Computed values

Calculations on Ge interstitial at the perfect screw dislocation in elemental silicon (Si) (Fd-3m) (Burgers vector 1/2⟨110⟩, line along ⟨110⟩, core structure: glide set, reconstructed with a double period, one defect per 15.4 Å of line) with DFT-r2SCAN yield a nearest-neighbor distance of Ge at the dislocation core, charge state 0 of 2.35 angstrom, a net atomic charge of Ge at the dislocation core from Löwdin population analysis, charge state 0 of 0.01 e, a lowest-energy site to core center distance (q = 0) of 0.8 angstrom and an excess Voronoi volume of its most stable site in the clean dislocation core, for charge state 0 of 3.8 %.